DFT results

Within HISS, WTi₂ (space group I4/mmm, no. 139) (+1.5% equibiaxial strain in (001)) is found to have an electronic density of states near the Fermi level (within about 0.2 eV) of 1.042 states/eV per atom, a ⟨v_F⟩ of 3.175 10⁵ m/s, a total energy per atom referenced to zero strain of 4.775 meV atom⁻¹ and an average in-plane stress (σ_xx + σ_yy)/2 (tensile > 0) of 2.553 GPa. Within GGA-PBEsol, Al₃CuTi₂ (space group R3̄m, no. 166) (+1.5% equibiaxial strain in (112̄0)) is found to have an electronic density of states near the Fermi level (within about 0.2 eV) of 0.942 states/eV per atom, a DOS spin polarization near E_F of -6.44 %, a largest atomic spin magnetic moment of 0.181 Bohr magnetons, a total energy per atom referenced to zero strain of 6.028 meV atom⁻¹ and an average in-plane stress (σ_xx + σ_yy)/2 (tensile > 0) of 4.237 GPa. AgIrTi₄ (space group P4/mmm, no. 123) was studied in r2SCAN-L, where its electronic density of states near the Fermi level (within about 0.2 eV) equals 0.536 states/eV per atom. Within rSCAN, AlZnPdRh (space group P4mm, no. 99) (pressurized to 6 GPa) is found to have an electronic density of states near the Fermi level (within about 0.2 eV) of 0.281 states/eV per atom and a ⟨v_F⟩ of 6.393 10⁵ m/s.